At the DFT (PBE) level, rocksalt NaCl shows a computed band gap of 5.0 eV. As measured, NaCl (Fm-3m) has a band gap of 8.5 eV (NaCl type).

At the LAK level, a sheet of WTe2 shows a computed band gap of 1.1 eV.

At the SevenNet-l3i5 (machine-learned potential) level, kesterite SnNiCu2S4 ((001) in-plane biaxial strain of -0.75%) shows a strain energy of 0.346 meV atom⁻¹ and a half-trace of the in-plane stress tensor (compression negative) of -0.384 GPa.

According to DFT (r2SCAN), SnAuAg2 [Fm-3m] (remark: doubtful: it includes the strain energy of another functional's geometry) has a formation energy per atom of 0.1 eV per atom.